Calculated properties

With r2SCAN meta-GGA, we obtain for Ti3Si4Ge2 (#5) a formation energy of -0.44 eV per atom.
With GAM, we obtain for LaYCu2O4 (#164) a formation energy of -2.06 eV per atom.
With HSE06 hybrid DFT, we obtain for NaLa2TlTe4 (#10) a formation energy of -1.47 eV per atom.
Calculations on Sn3S2Se2Te2 (P3m1) (P3m1 order with 0% unlike pairs) with HSE06+D3(BJ) (remark: doubtful: it includes the strain energy of another functional's geometry) yield a formation energy of -0.33 eV per atom.
Calculations on BaPdMnGa (#160) with optPBE-vdW yield a formation energy of -0.32 eV per atom.
With HSE06 hybrid DFT, we obtain for Cs2Na2HgSb2 (#166) a formation energy of -0.43 eV per atom.
Calculations on SrMgCr2O8 (#119) with LAK yield a formation energy of -2.26 eV per atom.
With DFT (PBEsol), we obtain for PbGe10C3 (#44) a formation energy of 0.67 eV per atom.